formula	system	theory	remark	change in adsorption energy from the clean surface (positive if weaker) [eV]
atomic H adsorbed on Ru(0001) precovered with 1.9 (Cp) per nm²	1.59 nm² cell	r²SCAN+rVV10//rev-vdW-DF2	the same calculation in rev-vdW-DF2 missed its lab check on clean surfaces; the clean surface's cell may differ in width	0.04
NH₃ on Mo(110) in the presence of preadsorbed Cp (2.3 × 10¹⁴ cm⁻²)	1.75 nm² surface supercell	RPBE//rev-vdW-DF2	the same calculation in rev-vdW-DF2 missed its lab check on clean surfaces; the clean surface's cell may differ in width	0.53
NH3 adsorbed on Ir(111) precovered with 3.1 acac per nm²	1.61 nm² cell, acac: acetylacetonate	RPBE//rev-vdW-DF2	the same calculation in rev-vdW-DF2 missed its lab check on clean surfaces; the layer rearranges into a higher form than its reference, and a lower one may exist; the layer has a lower arrangement that the search missed; the search may have missed a lower arrangement of the layer; the clean surface's cell may differ in width	0.78
Rh(acac)(CO)2 adsorbed on Rh(111) precovered with 10.2 Si per nm²	1.57 nm² cell, acac: acetylacetonate	optB88-vdW//rev-vdW-DF2	the same calculation in rev-vdW-DF2 missed its lab check on clean surfaces; it binds differently on the clean surface	0.24